Calculated properties

The reaction O-Hf(C5H5)(NMe2)2* + MeOH → O-Hf(C5H5)(NMe2)(OMe)* + HNMe2 (co-reactant's ligand exchange; following O-H* + HfCp(NMe2)3 → O-Hf(C5H5)(NMe2)2* + HNMe2; the grafted Hf is bonded to one O of the surface) on α-cristobalite SiO2(101) with 4.9 single silanols per nm² (1.63 nm² cell) was studied in r2SCAN+rVV10 (remark: the saddle covers only part of the step), where its ZPE contribution to the surface reaction barrier Ea, referenced to the adsorbed reactant equals -0.09 eV and its ZPE(TS) − ZPE(separated reactants) equals -0.01 eV. The reaction N-SiH2(NEt2)* + NH2 → N-SiH(NEt2)* + NH3 (hydrogen abstraction by a radical; following N-H* + SiH2(NEt2)2 → N-SiH2(NEt2)* + HNEt2; the grafted Si is bonded to one NH of the surface) on NH2/NH-terminated β-Si3N4(0001) (6.0 and 6.0 nm⁻², respectively) (1.50 nm² cell) was studied in r2SCAN+rVV10, where its zero-point vibrational energy (ZPVE) correction to the barrier from the adsorbed state equals 0.00 eV, its ΔZPE (separated reactants → transition state) equals 0.04 eV and its ZPE correction to the reaction energy from separated reactants to separated products equals 0.16 eV. Within r2SCAN+rVV10, the etch step *MoO2F + *F → MoO2F2(g) (the Mo is an adatom, and takes F from the terrace) on Mo(110) with 8.0×10¹⁴ F/cm² on its terrace (1.12 nm² cell) (remark: the saddle covers only part of the step; the saddle may be that of another motion) is found to have a zero-point correction to the activation barrier (from an intermediate) of -0.02 eV. Within r2SCAN+rVV10, the etch step Cl2(g) → Cl (near the surface, with no covalent bond to it) + Cl (on a further Si), with none of the surface's bonds parted (the first reaction of Cl2 near the Si-Ge back bond of (*Ge)SiCl3; once the site has reacted with 2 Cl2; Ge in place of three of the site's Si neighbours) on Si(100)(2×1)-Cl, one Cl atop each dimer atom (1.18 nm² cell) (remark: includes the strain of a crowded layer) is found to have a zero-point energy contribution to the activation energy from the adsorbed state of -0.01 eV, a ΔZPE of the transition state relative to the separated reactants of 0.00 eV and a zero-point energy correction to the pre-reaction adsorption energy of 0.01 eV. The etch step (*Ge)3GeH + HF(g) → (*Ge)3GeF + H2(g) (HF replacing H) on slab of Ge(111) whose top-layer atoms are each capped with one H (1.25 nm² cell) was studied in r2SCAN+rVV10, where its zero-point contribution to the activation barrier measured from the adsorbed reactant equals -0.09 eV, its ΔZPE (separated reactants → TS) equals -0.05 eV, its ZPE correction to E_ads (before reaction) equals 0.04 eV and its ZPE correction to the reaction energy (separated reactants → separated products) equals -0.12 eV. Within r2SCAN+rVV10, the reaction O-H* + In(acac)3 → O-In(acac)2* + Hacac (first ligand exchange) on amorphous InGaZnO4 surface bearing 6.9 OH groups per nm² (1.16 nm² cell) (remark: crowded by its periodic images; one patch of a glass that a learned potential made) is found to have a ZPE contribution to the surface reaction barrier Ea, referenced to the adsorbed reactant of -0.03 eV and a ZPE(TS) − ZPE(separated reactants) of -0.04 eV. Within r2SCAN+rVV10, the reaction AsH3(g) → AsH2* + H* (dissociative adsorption) at the two atoms of one dimer (bare Si and bare Si) on clean Si(001)-(2×1) with one subsurface Sb atom just below the reaction site (2.36 nm² cell) (remark: its electronic state is in doubt) is found to have a ZPE contribution to the surface reaction barrier Ea, referenced to the adsorbed reactant of -0.08 eV and a ΔZPE_ads before reaction of 0.07 eV. The reaction NH3(g) + CH3* → NH2* + CH4(g) (exchange with a surface group; the molecule's H atom bonds to the surface group's C atom, and the rest of the molecule stays on the surface) at a surface B atom next to Ga on H-terminated GaN(0001) apart from the reaction site (H on three top atoms in four, a neighbouring Ga bears H, 1.05 nm² cell) was studied in r2SCAN+rVV10, where its ZPE contribution to the surface reaction barrier Ea, referenced to the adsorbed reactant equals -0.19 eV, its ZPE(TS) − ZPE(separated reactants) equals -0.05 eV, its ΔZPE_ads before reaction equals 0.14 eV and its ZPE correction to the reaction energy, separated reactants → separated products equals -0.03 eV. The reaction SiH3* → SiH2* + H* (decomposition of an adsorbed fragment; the group's H moves to a surface Si atom that is three or more bonds from its site, and its Si atom bonds to a surface Ge atom that is bonded to its site) at the two atoms of one dimer (Si-SiH3 and Ge-H) on otherwise unpassivated Si(001)-(2×1) (2.36 nm² cell) was studied in r2SCAN+rVV10 (remark: a bare dimer is flat rather than buckled in some state; a structure isn't fully relaxed; its electronic state is in doubt), where its change in activation barrier due to zero-point energy equals -0.05 eV. Within r2SCAN+rVV10, the reaction TiCl3* → TiCl2* + Cl* (further dissociation; following TiCl4 → TiCl3* + Cl*; the grafted Ti is bonded to three Rh of the surface) on bare Rh(111) surface (0.99 nm² cell) (remark: r2SCAN+rVV10's magnetism here may be an artefact) is found to have a change in activation barrier due to zero-point energy of -0.01 eV and a ZPE(final state) − ZPE(initial state) of 0.00 eV. The reaction SiH3* → SiH2* + H* (decomposition of an adsorbed fragment; the group's H moves to a surface Si atom that is three or more bonds from its site, and its Si atom bonds to a surface Si atom that is two bonds from its site) at the two atoms of one dimer (Si-SiH3 and Si-H) on Si(001)-2×1 surface with a single subsurface C atom beneath the reactive site, otherwise clean (2.36 nm² cell) was studied in r2SCAN+rVV10, where its change in activation barrier due to zero-point energy equals -0.08 eV. Within r2SCAN+rVV10, the reaction O-Mg(C5H5)* + H2O → O-Mg(OH)* + CpH (co-reactant's ligand exchange; following O-H* + MgCp2 → O-Mg(C5H5)* + CpH; the grafted Mg is bonded to one O and two OH of the surface) on hydroxylated MgO(111), with 13.1 bridging OH per nm² (0.91 nm² cell) is found to have a ZPE contribution to the surface reaction barrier Ea, referenced to the adsorbed reactant of -0.13 eV, a ZPE(TS) − ZPE(separated reactants) of -0.04 eV, a ΔZPE_ads before reaction of 0.09 eV and a ZPE correction to the reaction energy, separated reactants → separated products of 0.02 eV. Within r2SCAN+rVV10, the ligand transfer F* + SiHCl(CH3)2 → H* + SiFCl(CH3)2, which hands H to a top Hf atom (originally bonded to 5 F and 1 O) on amorphous HfO2 (6.7 F nm⁻²) (1.19 nm² cell) (remark: one patch of a glass that a learned potential made; the surface is metastable, as it has a lower form) is found to have a zero-point energy contribution to the activation energy from the adsorbed state of 0.01 eV, a ΔZPE of the transition state relative to the separated reactants of 0.04 eV, a zero-point energy correction to the pre-reaction adsorption energy of 0.03 eV and a ZPE correction to the reaction energy (separated reactants → separated products) of -0.02 eV. Within r2SCAN+rVV10, the etch step CH3Cl(g) → CH3 (on 1 O) + Cl (on 2 Zn) (CH3Cl breaking its C-Cl bond) on adsorbate-free wurtzite-type ZnO(10-10) (1.34 nm² cell) is found to have a zero-point contribution to the activation barrier measured from the adsorbed reactant of -0.03 eV, a ΔZPE (separated reactants → TS) of 0.00 eV, a ZPE correction to E_ads (before reaction) of 0.03 eV and a ΔE_ZPE for forming the product from the separated reactants of 0.06 eV. The reaction Mg(C5H5)2(g) → MgC5H5* + C5H5* (dissociative adsorption; MgC5H5 goes to the N atom and C5H5 to the Ga atom) at two top atoms that surface each other across a trough (bare Ga and bare N) on clean (10-10)-oriented GaN surface (1.32 nm² cell) was studied in r2SCAN+rVV10 (remark: crowded by its periodic images; the saddle covers only a later part of the step), where its ΔZPE‡ from the initial state of the path equals -0.02 eV and its ZPE(TS) − ZPE(separated reactants) equals -0.03 eV. Within r2SCAN+rVV10, the reaction AsH3(g) → AsH2* + H* (dissociative adsorption) at the two atoms of one dimer (bare Si and bare Si) on clean Si(001)-(2×1) with one subsurface Ga atom just below the reaction site (2.36 nm² cell) (remark: the adsorbed state is at another site) is found to have a ZPE contribution to the surface reaction barrier Ea, referenced to the adsorbed reactant of -0.08 eV and a ΔZPE_ads before reaction of 0.07 eV. Within r2SCAN+rVV10, the etch step CF4(g) → CF3 (on 1 O) + F (on 1 Zr) (CF4 breaking its C-F bond) on clean m-ZrO2(-111) (1.33 nm² cell) is found to have a zero-point energy contribution to the activation energy from the adsorbed state of -0.05 eV, a ΔZPE of the transition state relative to the separated reactants of -0.03 eV, a zero-point energy correction to the pre-reaction adsorption energy of 0.02 eV and a reaction ZPE change, ΔZPE_rxn (product minus separated reactants) of 0.03 eV. Within r2SCAN+rVV10, the ligand transfer Cl* + H(Me2amd) → Me2amd* + HCl (Me2amd = N,N'-dimethylacetamidinate), which hands Me2amd to a top Cu atom (originally bonded to 4 Cl) on (001) CuCl2 surface (1.67 nm² cell) (remark: a lower magnetic state may exist; its electronic state is in doubt; the saddle may be that of another motion) is found to have a zero-point energy contribution to the activation energy from the adsorbed state of -0.14 eV and a ΔZPE of the transition state relative to the separated reactants of -0.16 eV. Within r2SCAN+rVV10, the etch step *AlI + *I → AlI2(g) (the Al is an adatom, and takes I from the terrace) on Al(111) with 0.9×10¹⁴ I/cm² on its terrace (1.10 nm² cell) (remark: the saddle may be that of another motion) is found to have a change in zero-point energy from initial state to transition state of 0.00 eV. The etch step *OH + *OH → *O + H2O(g) (H2O forming from OH and a neighbouring OH; once the site has reacted with 2 HCl) on bare (0001) surface of α-Al2O3 (1.37 nm² cell) was studied in r2SCAN+rVV10 (remark: the initial surface may have a lower form), where its change in zero-point energy from initial state to transition state equals -0.05 eV and its zero-point energy correction to the reaction energy, products separated equals -0.16 eV. The reaction CH3* + H* → CH4(g) (recombinative desorption) at two neighbouring top atoms (In-CH3 and Ga-H) on otherwise H-covered GaN(0001) (H on three top atoms in four, 1.05 nm² cell) was studied in r2SCAN+rVV10, where its change in activation barrier due to zero-point energy equals -0.07 eV and its zero-point vibrational energy (ZPVE) correction to the reaction energy for forming the separated products equals 0.03 eV. The reaction Cl* + H* → HCl(g) (recombinative desorption) at the two atoms of one dimer (Ge-Cl and Ge-H) on otherwise clean Ge0.875Sn0.125(001)-(2×1) coherently strained to Ge (−1.9% strain) (2.56 nm² cell) was studied in r2SCAN+rVV10 (remark: one random arrangement of the alloy), where its change in activation barrier due to zero-point energy equals -0.07 eV and its zero-point vibrational energy (ZPVE) correction to the reaction energy for forming the separated products equals -0.06 eV. Within r2SCAN+rVV10, the etch step *AsH + HCl(g) → Cl (on 2 Ga) + *AsH-H (HCl splitting its H-Cl bond) on GaAs(100)-(2×2), ending in As dimers with one H each (1.28 nm² cell) is found to have a zero-point energy contribution to the activation energy from the adsorbed state of -0.08 eV, a ΔZPE of the transition state relative to the separated reactants of -0.05 eV, a zero-point energy correction to the pre-reaction adsorption energy of 0.03 eV and a reaction ZPE change, ΔZPE_rxn (product minus separated reactants) of 0.04 eV.